formula, case, theory, remark, result
the reaction CH3CH2OH* → CH3CH2O* + H* on Rh(111) precovered with 1.9 acac per nm², "1.57 nm² cell, acac: acetylacetonate", RPBE//rev-vdW-DF2, not checked against measurements, ΔrE for separately adsorbed species 0.42 eV
Al(N(CH₃)₂)3Cl* → Al(N(CH₃)₂)2Cl* + N(CH₃)₂* on the Al/Ru-terminated RuAl(110) surface, -, optB88-vdW//rev-vdW-DF2, this method puts whole depositions too far uphill, ΔrE for separately adsorbed species -0.39 eV
CH₂CHCH(CH₂)O(a) → CH₂CCH(CH₂)O(a) + H(a) on the Ir(100) facet, -, RPBE//rev-vdW-DF2, not checked against measurements, ΔrE for separately adsorbed species -0.09 eV
Ta₃N₅ (amorphous), "reaction Ta-N + CH3OH → Ta-OCH3 + H-N of one molecule with one Ta-N bond, lowest found in a search over such bonds", rev-vdW-DF2 on r2SCAN+rVV10 geometries, the same calculation in r2SCAN+rVV10 missed its lab check on reaction energies; a learned potential made the glass; the search is unsure in glasses with a metal; the attacked bond doesn't fully break, overall reaction energy from the free gas molecule and guest-free glass to the product (negative if downhill) -0.10 eV
"hydroxylated bixbyite In2O3(111), with 3.4 bridging OH per nm²", "reaction O-H* + O-InCl2* → (O)2InCl* + HCl (later ligand exchange; following O-H* + InCl3 → O-InCl2* + HCl; the grafted In is bonded to one O and one OH of the surface), 1.78 nm² cell", HSE06-D3(BJ)//r2SCAN+rVV10, not checked against measurements, "net reaction energy to the desorbed, separated products 2.85 eV; best-site reaction energy, products separated 2.44 eV; energy of reaction to the adsorbed products (desorption not included) 2.37 eV; E_des (product) 0.48 eV"
reaction SiH3Cl* → SiH3* + Cl* on Ni-terminated δ-Ni2Si(100) (axes b < a < c) precovered with 5.7 Cl per nm², 1.05 nm² cell, r2SCAN+rVV10//rev-vdW-DF2, "not checked against measurements; the layer rearranges into a higher form than its reference, and a lower one may exist", ΔrE for separately adsorbed species -0.14 eV
β-Si3N4(0001) with 6.0 NH2 and 6.0 NH per nm², "reaction N-Zr(NEtMe)3* + NH3 + NH3 → N-Zr(NH2)(NEtMe)2* + HNEtMe + NH3 (co-reactant's ligand exchange; following N-H* + Zr(NEtMe)4 → N-Zr(NEtMe)3* + HNEtMe; the grafted Zr is bonded to one NH and one NH2 of the surface), 1.50 nm² cell", HSE06-D3(BJ)//r2SCAN+rVV10 with a ωB97M-V cluster correction, not checked against measurements, "energy of reaction ΔEr (reactants and products both separated) 0.12 eV; energy change on going from infinitely separated reactants to surface-bound products, before any desorb -0.35 eV; desorption energy of both products into the gas phase 0.47 eV"
CH₂NH* → CH₂N* + H* on Co/Si-terminated CoSi₂(110), -, r2SCAN+rVV10//rev-vdW-DF2, not checked against measurements, ΔrE for separately adsorbed species 0.34 eV